Calculated properties

| crystal | symmetry | system | theory | remark | result |
|---|---|---|---|---|---|
| D019 trititanium aluminide | - | at 600 K | DFT (r2SCAN) | - | frequency at 50% cumulative lattice thermal conductivity 126 cm^-1; frequency at 90% cumulative lattice thermal conductivity 234 cm^-1 |
| Mg$_{2}$NbMoO$_{6}$ | #146 | - | r2SCAN+U | - | average self-force constant of Mg 159 N/m; average self-force constant of Nb 457 N/m; average self-force constant of Mo 363 N/m; average self-force constant of O 207 N/m |
| dipotassium tetrachlorozincate (K$_{2}$ZnCl$_{4}$) | #62 | - | r2SCAN+rVV10 | has imaginary modes | most negative phonon frequency -35 cm^-1; highest phonon frequency ω$_{max}$ 342 cm^-1; highest zone-center longitudinal optical phonon frequency 342 cm^-1 |
| DyAsS | #62 | conduction electrons | hybrid DFT (HSE06) | - | S at carrier concentration 1e+18 cm⁻³ and T = 300 K -99 μV/K; S at carrier concentration 1e+19 cm⁻³ and T = 300 K -159 μV/K; S at carrier concentration 1e+20 cm⁻³ and T = 300 K -78 μV/K; S at carrier concentration 1e+21 cm⁻³ and T = 300 K -22 μV/K |
| La$_{2}$MgPdO$_{6}$ | #148 | - | DFT (r2SCAN) | - | rms vibrational amplitude of lanthanum in the c direction at 298 K 0.084 angstrom; square root of the mean-square displacement (MSD) of La along an axis normal to c at 298 K 0.078 angstrom; rms vibrational amplitude of magnesium in the c direction at 298 K 0.072 angstrom; square root of the mean-square displacement (MSD) of Mg along an axis normal to c at 298 K 0.071 angstrom; rms vibrational amplitude of palladium in the c direction at 298 K 0.059 angstrom; square root of the mean-square displacement (MSD) of Pd along an axis normal to c at 298 K 0.055 angstrom |
| AsTeS$_{2}$ | #1 | - | r2SCAN and r2SCAN+rVV10 | signs depend on the cell's orientation | linear electro-optic coefficient r$_{43}$ -0.69 pm/V; linear electro-optic coefficient r$_{11}$ 0.54 pm/V; linear electro-optic coefficient r$_{53}$ -0.51 pm/V; linear electro-optic coefficient r$_{32}$ 0.49 pm/V; linear electro-optic coefficient r$_{63}$ 0.45 pm/V; linear electro-optic coefficient r$_{41}$ 0.37 pm/V |
| NaYP2S6 | P-1 | - | DFT (r2SCAN) | - | shortest P–S distance 2.01 angstrom; shortest Y–S distance 2.78 angstrom; shortest Na–S distance 2.86 angstrom |
| molybdenum(III) chloride (MoCl$_{3}$) | #163 | at 600 K | r2SCAN+U+rVV10 | - | lattice thermal conductivity κ$_{L}$ in the a direction 2.3 W m-1 K-1; κ$_{L}$ along b 2.3 W m-1 K-1; lattice thermal conductivity along [001] 0.45 W m-1 K-1 |
| Sc$_{4}$SiSe$_{3}$ | #139 | - | DFT (r2SCAN) | without LO-TO splitting | highest phonon wavenumber at q = 0 (without LO–TO splitting) 366 cm^-1 |
| YSc2N3 | P-3m1 | - | HSE06 + SOC | - | intrinsic a-axis conductivity per unit relaxation time (σ$_{a}$/τ) at T = 600 K 0.0011 ×10¹⁸ per Ω m s; intrinsic a-axis conductivity per unit relaxation time (σ$_{a}$/τ) at T = 900 K 0.041 ×10¹⁸ per Ω m s; c-axis electrical conductivity per relaxation time σ/τ of the undoped material at 600 K 0.0011 ×10¹⁸ per Ω m s; c-axis electrical conductivity per relaxation time σ/τ of the undoped material at 900 K 0.042 ×10¹⁸ per Ω m s |
| SrV$_{6}$O$_{11}$ | #9 | - | r2SCAN+U | - | shortest V–O distance 1.75 angstrom; shortest Sr–O distance 2.69 angstrom |
| GePS | #52 | at 300 K | r2SCAN+rVV10 | - | lattice thermal conductivity (k$_{L}$) 7.9 W m-1 K-1; isotope-pure lattice thermal conductivity (LTC) 8.2 W m-1 K-1; phonon thermal conductivity κ$_{ph}$ in grains of size 100 nm 4.4 W m-1 K-1; phononic thermal diffusivity 4.9 mm²/s; C$_{V}$/V 1.61 MJ/(m³ K); heat-capacity-weighted anharmonic linewidth (% of frequency) 0.65 |